DFT results

- initially bare TiN(100), then modified (N replaced by 3 Cl: 2.8 per nm²), recoil ejection of TiCl from the surface, kick along the outward normal to the group TiCl as a whole with ligands that it shared with its neighbours, which has 1 Ti-N, 3 Ti-Cl and 1 Cl-Ti bonds to the surface and whose Ti lies 0.48 Å below the highest atom, 0.71 nm² cell at 0 K, one trajectory after a recoil of 10.74 eV: r2SCAN molecular dynamics vertical displacement of TiCl at 89.75 fs 3.51 Å, vertical displacement of TiCl at 110.06 fs 4.03 Å, vertical displacement of TiCl at 132.97 fs 4.52 Å, vertical displacement of TiCl at 159.8 fs 5.01 Å